Simulation summary

## CaAlH5 (P21/c)
r2SCAN results
wavenumber of the most intense infrared band: 845 cm⁻¹
band strength A of the most intense IR absorption: 2055 km/mol
total infrared intensity: 14009 km/mol
largest ω_LO among the polar modes: 1804 cm⁻¹

## ordered In₀.₂₅Ga₀.₇₅N (No. 156)
r²SCAN + spin-orbit coupling results
remark: The undoped crystal's own electrons and holes change the coefficient by 10 μV/K or more up to 10¹⁸ per cm³ at 900 K, and the second set's often at heavier doping and lower temperature too. Those values hang on the gap, and on giving electrons and holes the same relaxation time. r2SCAN usually makes a gap too narrow. HSE06 gives these bands a gap of 1.85 eV
intrinsic S_aa(600 K): -623 μV/K
intrinsic S_aa(900 K): -399 μV/K
intrinsic c-axis thermopower at 600 K: -907 μV/K
intrinsic c-axis thermopower at 900 K: -620 μV/K

## CuNiF₆ (No. 148)
r²SCAN+U results
linear strain along a (%) per 1% increase in volume: 0.51
relative change in cell parameter c (%) for a relative volume change of 1%: -0.01

## Sc₂CrTeO₈ (No. 65)
r2SCAN results
ΔE_f: -2.5 eV per atom

## SrPtIn₂ (No. 63)
r2SCAN results
ω_p: 4.3 eV
rms Fermi velocity: 0.65 ×10⁶ m/s
ħω_ln: 9.6 meV
Allen–Dynes root-mean-square phonon frequency ω_2: 11 meV
product λ⟨ω²⟩ of electron-phonon coupling strength and mean-square phonon energy: 43 meV²
phonon energy ħω where cumulative λ(ω) reaches λ/2: 10 meV

## CsSmO2 (P63/mmc), at 600 K
r2SCAN results
frequency ω at which the normalized cumulative κ_L of 100 nm grains reaches 50%: 78 cm⁻¹
frequency ω at which the normalized cumulative κ_L of 100 nm grains reaches 90%: 162 cm⁻¹

## calcite calcium carbonate, conduction-band electrons
HSE06 + spin-orbit coupling results
Seebeck coefficient (1e+18 cm⁻³ doping, 300 K): -624 μV/K
Seebeck coefficient (1e+19 cm⁻³ doping, 300 K): -426 μV/K
Seebeck coefficient (1e+20 cm⁻³ doping, 300 K): -236 μV/K
Seebeck coefficient (1e+21 cm⁻³ doping, 300 K): -101 μV/K

## Ag₃NbTe₂S₂ (No. 35)
r²SCAN+rVV10 and r²SCAN results
C44: 7.3 GPa
C55: 6.0 GPa
C66: 19.6 GPa